Simulation summary

monoclinic Ge1 O5 Sc2 in C2/c, #15, +2% strain along [010], no Poisson relaxation by PBEsol → lowest optical phonon at the zone centre (negative if imaginary) 94.60 cm⁻¹, mean electronic relative permittivity 3.996, long-wavelength refractive index (mean over directions) 1.999
trigonal Br2 Cl1 Tl3 in P3̄m1, #164 by HSEsol+SOC → lowest optical phonon at the zone centre (negative if imaginary) 28.36 cm⁻¹